First-principles data

polar orthorhombic HfO2 (space group 29) with cation-site Dy at 12.5% and compensating O vacancies on 3.12% of the O sublattice, σ = 0, single SQS configuration, Hf28Dy4O62 by PBEsol (remark: not checked against measurements) -> lattice parameter a 5.243 Å, cell length b 5.058 Å, lattice constant c 5.107 Å
reaction Ta(CO)* → Ta* + CO* on N-terminated ε-TaN(10-11) by harmonic transition-state theory on r2SCAN+rVV10//rev-vdW-DF2 (remark: the same calculation in rev-vdW-DF2 missed its lab check on barriers) -> log10 of the forward rate constant in s⁻¹ at 200 °C -0.8, log10 of the forward rate constant in s⁻¹ at 300 °C 1.7, log10 of the forward rate constant in s⁻¹ at 400 °C 3.6
gas-phase dissociative electron attachment e⁻ + GaCl3(NMe3) → GaCl2(NMe3) + Cl⁻ by ωB97M-V//ωB97X-D3(BJ) (remark: not checked against measurements) -> 0 K thermochemical threshold energy 0.98 eV
the reaction MoO2Cl* → MoO2* + Cl* on Mo/N-terminated β-Mo2N(001) by harmonic transition-state theory on r2SCAN+rVV10//rev-vdW-DF2 (remark: the same calculation in rev-vdW-DF2 missed its lab check on barriers; may include the slab's own magnetism) -> log10 of the forward rate constant in s⁻¹ at 200 °C 9.4, log10 of the forward rate constant in s⁻¹ at 300 °C 10.0, log10 of the forward rate constant in s⁻¹ at 400 °C 10.5, log10 of the reverse rate coefficient in s⁻¹ per surface site at 300 °C, for unit coverages of the reacting species 6.2
amorphous indium gallium zinc oxide with an atomic ratio of In:Ga:Zn = 2:1:2, O atom (bonded to 2 In, 1 Ga and 1 Zn; 2.68 Å from the defect) at an O vacancy holding one H (charge -1; as H on metal; the missing O was bonded to 2 In and 2 Zn; nearest metals Zn at 2.0 Å, In at 2.1 Å, In at 2.3 Å, Zn at 2.4 Å and Ga at 2.7 Å) by r²SCAN (remark: not checked against measurements; a learned potential made the glass; it may ionize in a larger cell; metals trap two of the electrons, and in HSE06 such forms are almost never as stable as charge +1; without the cell's charged background, about 0.2 eV higher per unit of positive charge; with the core hole its sign may differ) -> initial-state oxygen 1s core-electron binding energy minus its mean value in the film without defects 0.12 eV, ΔEB(O 1s, initial state) with respect to the same site in the defect-free cell 0.06 eV
Ti2SnC MAX phase (space group P63/mmc) by TASK (remark: not checked against measurements) -> G/A (ballistic) across (0001) 0.320 ×10¹⁵ S/m², G/A (ballistic) across (10-10) 0.636 ×10¹⁵ S/m², G/A (ballistic) across (11-20) 0.637 ×10¹⁵ S/m², G/A (ballistic) across (10-11) 0.638 ×10¹⁵ S/m², orientation-averaged ballistic conductance per unit area 0.569 ×10¹⁵ S/m²
aqueous conversion of [Zn(NH2OH)(H2O)5]²⁺ (octahedral, singlet, ligand bound by 1 amine N, protonated at O on N) to [Zn(NH2OH)(H2O)4]²⁺ (trigonal bipyramidal, singlet, ligand bound by 1 amine N, protonated at O on N), balanced by liquid water; ligand, in any protonation state: hydroxylamine by ωB97M-V/SMD//B3LYP-D4 with no outer waters (remark: not checked against measurements; a structure keeps a stray imaginary mode) -> ΔG° at 25 °C 8.2 kJ/mol
amorphous InZnO_x (In/Zn = 1/2), In atom (bonded to 5 O; 3.22 Å from the defect) at an O vacancy holding two H (charge 0; as two H on metals; the missing O was bonded to 4 In; nearest metals In at 2.3 Å, In at 2.6 Å, In at 2.6 Å, In at 2.8 Å and Zn at 3.0 Å) by LAK on r2SCAN geometries (remark: such values missed their lab check, which had only other elements; a learned potential made the glass) -> indium-115 quadrupolar coupling C_Q -281 MHz
Si (Fd-3m) with N on 3.12% of the Si sites (1.5×10²¹ cm⁻³), periodic array of neutral dopants, at the undoped r2SCAN lattice, site symmetry 3m, no spin-orbit coupling by r²SCAN (remark: not checked against measurements; another form is close in energy, and other methods may prefer it) -> shift of the valence band maximum on doping, referenced to the host atomic cores -0.065 eV, fraction of spectral weight preserved at the valence band edge 79 %, VBM weight on N 3.6 %, valence band edge spin splitting (minority minus majority) -0.025 eV, shift of the conduction band minimum on doping, referenced to the host atomic cores -0.001 eV, CBM spectral weight 55 %
reaction Ti(CH3CH(CH3)O)(CH3C(CH3)O)* → Ti(CH3CH(CH3)O)* + CH3C(CH3)O* on Al-terminated Al3Ti(110) by harmonic transition-state theory on RPBE//rev-vdW-DF2 (remark: the program warned about an electronic state; the saddle has no imaginary mode on a rigid slab) -> log10 of the forward rate constant in s⁻¹ at 200 °C -0.8, log10 of the forward rate constant in s⁻¹ at 300 °C 1.6, log10 of the forward rate constant in s⁻¹ at 400 °C 3.3
β-Ga2O3 (C2/m) containing Hf_Ga defects at 6.3×10²⁰ cm⁻³ (1.67% of all Ga sites), r2SCAN cell dimensions of the dopant-free crystal, periodic neutral dopants on 6-coordinate sites with O ligands, spin-orbit effects excluded by r²SCAN (remark: not checked against measurements) -> band velocity renormalization v/v_undoped at the Fermi surface (corrected for Brillouin-zone folding) 0.99, Bloch spectral weight of the unfolded band at the Fermi level EF 99 %, fraction of the band's weight on hafnium at the Fermi surface 0.4 %, band weight on replaced host atom (undoped, at FS) 0.9 %
H2S adsorbed on chlorinated monoclinic HfO2(-111), with 2.3 terminal Cl and 6.9 bridging Cl per nm², coverage 0.76 per nm², intact by r2SCAN+rVV10 -> surface deformation energy 0.01 eV, adsorbate contribution to the deformation energy 0.00 eV, interaction energy between the distorted adsorbate and distorted surface -0.26 eV, non-local dispersion part of the adsorption energy -0.13 eV, adsorption ΔZPE 0.04 eV, highest harmonic vibrational frequency of the adsorbate 2697 cm^-1
gas-phase reaction Se(SiMe3)2 + NH3 → Se(SiMe3)(NH2) + SiHMe3 by ωB97M-V//PBE0-D3(BJ) (remark: not checked against measurements; a lower saddle may have been missed; the barrier from the reactants' complex may be much higher) -> ΔH‡ (298 K), one step, relative to separated reactants 399.3 kJ/mol, one-step Gibbs free energy barrier at 298 K and 1 bar relative to the separated reactants 436 kJ/mol, one-step Gibbs free energy barrier at 500 K and 1 bar relative to the separated reactants 464 kJ/mol, one-step Gibbs free energy barrier at 700 K and 1 bar relative to the separated reactants 492 kJ/mol
4H-SiC, Al substitutional on Si, most stable geometry for each charge state by HSE06 (remark: not checked against measurements) -> lowest of the three principal elastic dipole components, charge -1, Fermi level pinned to the VBM (positive = lattice dilation) 4.2 eV, intermediate principal double-force moment of the defect (elastic dipole, positive = expansive), charge -1, Fermi level at the top of the valence band 4.2 eV, most positive principal value of the elastic dipole tensor for charge state -1, Fermi level pinned at the VBM (positive for an expansive defect) 8.0 eV
NiSi (space group Pnma), Ti on Si's site, rich limits set by the pure elements or spontaneous vacancies, ignoring other compounds by RPBE on r2SCAN geometries (remark: not checked against measurements) -> Ti impurity formation energy in the Ni-rich limit, referenced to bulk Ti -0.37 eV, Ti impurity formation energy in the Si-rich limit, referenced to bulk Ti 0.56 eV
gaseous TiC14H32N2O4, the monomer of Ti2(C6H12O2)2(dmae)4 (C6H12O2 has SMILES CC(C)([O-])C(C)(C)[O-]), from the crystal with space group P-1, 1 formula unit per primitive cell by rev-vdW-DF2 -> μ 2.29 D
aqueous [Ru(OH)(H2O)5]²⁺, octahedral, doublet by B3LYP-D4/C-PCM with no outer waters -> harmonic frequency of the highest-energy normal mode 3802 cm^-1
InGaZnO4 in the amorphous phase, O atom (bonded to 2 In and 1 Ga; 3.44 Å from the defect) at interstitial H (charge -1; as H on metal; nearest metals Zn at 1.7 Å, Ga at 1.7 Å, Ga at 3.1 Å, In at 3.4 Å and In at 3.4 Å) by r²SCAN (remark: such values missed their lab check; a learned potential made the glass; usually not the lowest form at this charge; includes a lasting rearrangement of the glass) -> C_Q(¹⁷O) 5.65 MHz, electric field gradient asymmetry parameter 0.22
bridged organosilica glass (SiCOH) with 25% CH2 and 75% O bridges (simulated as Si32C16O48H32), one HCl molecule, guest stationary in the most stable position of one cell, its centre 2.56 Å from the nearest atom of the empty glass, nearest guest–host pair H–O at 1.74 Å by r2SCAN+rVV10 (remark: the glass is a bond-switching model) -> highest harmonic normal-mode frequency of the gas species with the glass network fixed 2480 cm^-1, 2nd highest harmonic frequency of the guest (host atoms fixed) 600 cm^-1, 3rd highest harmonic frequency of the guest (host atoms fixed) 480 cm^-1, 4th highest harmonic frequency of the guest (host atoms fixed) 130 cm^-1, 5th highest harmonic frequency of the guest (host atoms fixed) 60 cm^-1, 6th highest harmonic frequency of the guest (host atoms fixed) 30 cm^-1
MgRuSn4 (space group I4/mcm), r2SCAN lattice parameters and atomic positions by HSE06 + Boltzmann transport with a constant mean free path (remark: not checked against measurements) -> relative resistivity change in a transverse magnetic field (orbital effect, averaged over three axes, B times mean free path of 100 T nm) 4.8 %, relative resistivity change in a transverse magnetic field (orbital effect, averaged over three axes, B times mean free path of 1000 T nm) 130 %, longitudinal orbital magnetoresistance Δρ/ρ at Bℓ = 100 T nm, averaged over three axes 1.8 %, longitudinal orbital magnetoresistance Δρ/ρ at Bℓ = 1000 T nm, averaged over three axes 20 %
In2O3 in the amorphous phase, O atom (bonded to 3 In; to 4 In without the defect; 1.50 Å from the defect) at an O vacancy (charge +2; the missing O was bonded to 3 In; nearest metals In at 2.1 Å, In at 2.1 Å, In at 2.3 Å, In at 3.5 Å and In at 3.6 Å) by r²SCAN (remark: not checked against measurements; a learned potential made the glass; includes a lasting rearrangement of the glass; without the cell's charged background, about 0.2 eV higher per unit of positive charge; with the core hole its sign may differ) -> initial-state oxygen 1s core-electron binding energy minus its mean value in the film without defects 0.20 eV, ΔEB(O 1s, initial state) with respect to the same site in the defect-free cell 0.08 eV
gas-phase reaction HfCl4 + Si(CH3)(OSiH3)3 → Hf(CH3)Cl3 + SiCl(OSiH3)3, second reactant: a molecular model of a methyl; surface modeled: a low-k organosilicate by transition-state theory with Eckart tunneling on PBE0-D3(BJ)//ωB97X-D3(BJ) (remark: not checked against measurements; another of the model's groups binds in the highest saddle, which may lie too low) -> log10 of the bimolecular rate constant in cm³/(molecule·s) at 100 °C (high-pressure limit) -34.8, log10 of the bimolecular rate constant in cm³/(molecule·s) at 200 °C (high-pressure limit) -30.9, log10 of the bimolecular rate constant in cm³/(molecule·s) at 300 °C (high-pressure limit) -28.3, log10 of the bimolecular rate constant in cm³/(molecule·s) at 400 °C (high-pressure limit) -26.4
LaF3(0001), reaction La* + 3 F* + H(Me2amd)(g) → La vacancy + LaF2(Me2amd)(g) + HF(g) (Me2amd = N,N'-dimethylacetamidinate) at a top La atom (originally bonded to 9 F), 1.33 nm² cell by ωB97M-V//r2SCAN+rVV10 (remark: r2SCAN+rVV10 missed its lab check on which materials etch) -> overall ΔE per removed atom 6.85 eV
amorphous InGaO_x (In/Ga = 3/1), O atom (bonded to 2 In and 2 Ga; 3.82 Å from the defect) at an O vacancy (charge 0; the missing O was bonded to 3 In; nearest metals In at 1.8 Å, In at 2.2 Å, In at 2.3 Å, In at 2.8 Å and Ga at 3.8 Å) by LAK on r2SCAN geometries (remark: such values missed their lab check; a learned potential made the glass) -> C_Q(¹⁷O) 1.88 MHz
amorphous Al2O3 surface with an OH density of 7.2 nm⁻², reaction Mo(MeCp)(CO)2(NO) → Mo(MeCp)(CO)(NO)* + CO (Mo(MeCp)(CO)2(NO) = dicarbonyl(methylcyclopentadienyl)(nitrosyl)molybdenum) at a full inhibitor layer of acetylacetone (enol) (bound by Hacac + OH* → C5H7O2* + H2O; 3.6 per nm²), less one molecule per cell,, 1.11 nm² supercell, gas pressure 10 Pa by transition-state theory on ωB97M-V//r2SCAN+rVV10 (remark: not checked against measurements; one patch of a glass that a learned potential made; the slab has a lower form; with estimated vibrations) -> log10 of the rate constant from the adsorbed state in s⁻¹ at 250 °C -5.9
Co at the Σ11 (113)[1-10] symmetric tilt grain boundary in fcc Cu, dopant on Cu site, 1.18 dopant atoms/nm² by PBEsol (remark: the solute's site lies off the boundary plane) -> magnetic moment of the Co solute 1.26 μ_B
gas-phase dissociation Ir(MeCp)⁺ → Ir⁺ + MeCp by ωB97M-V//ωB97X-D3(BJ) (remark: not checked against measurements; includes a large, rough spin-orbit shift; a ground state's spin is unsure) -> ΔE of dissociation at 0 K 5.50 eV
the reaction Al(iPr-amd)I2* → Al(iPr-amd)I* + I* on Al/Co-terminated CoAl(110), iPr-amd: N,N'-diisopropylacetamidinate by harmonic transition-state theory on RPBE//rev-vdW-DF2 (remark: an adsorbate has partly split; the program warned about an electronic state) -> log10 of the forward rate constant in s⁻¹ at 200 °C 11.0, log10 of the forward rate constant in s⁻¹ at 300 °C 11.3, log10 of the forward rate constant in s⁻¹ at 400 °C 11.5
AbA-BcB-CbC-BaB-stacked 4-layer MoS2, bottom-up stacking notation, uppercase anions by optB86b-vdW (remark: not checked against measurements) -> lattice constant (fixed at the monolayer value) 3.161 Å, areal binding energy per interlayer interface 25.25 meV Å⁻², electrostatic potential offset between vacuum plateaus (top minus bottom) -118.8 mV, 2D sheet polarization normal to the plane (positive toward the top) -1.052 pC/m
sixth transition state in the aqueous cleavage of the Si-N bond of Si(NH2)2F-NHSiH3 (a cluster model of silicon nitride) by HF2⁻ with NH4⁺, 3 further explicit waters, etchant at 1 mol/L, its parts already together, associative path; at this point: Si-N breaks by B3LYP-D4/C-PCM -> length of the Si–N bond to the leaving group 2.936 Å, magnitude of the imaginary wavenumber 85 cm^-1
gaseous CF3CN⁻, doublet, anion of: trifluoroacetonitrile by ωB97X-D3(BJ) -> d(C-F) 1.369 Å, r(C-C) 1.519 Å, d(C-N) 1.218 Å
zb-Al0.67Sc0.33N with 12.5% of the cations replaced by Ca and 4.17% of the N sites left vacant for charge compensation, σ = 0, single SQS configuration, Al26Sc16Ca6N46 by HSE06 on r2SCAN+rVV10 geometries (remark: not checked against measurements) -> valence band offset relative to the wurtzite phase (anion-aligned) -0.16 eV, lowest unoccupied level relative to that of the wurtzite phase, aligned at the anions -0.31 eV